Calculated properties

With r2SCAN ΔSCF, we obtain for gallium on the arsenic site complexed with interstitial hydrogen in cubic GaAs (charge -1, atom: As with 4 Ga at 2.42 to 2.45 Å, 3.9 Å from the defect) (remark: such values missed their lab check; one k-point can split like atoms by about 0.3 eV) an As 3d XPS chemical shift relative to the defect-free host of -0.37 eV, an initial-state As 3d binding-energy shift with respect to the pristine crystal of -0.36 eV and a core-hole screening component of the arsenic 3d XPS chemical shift vs. the defect-free crystal of -0.01 eV.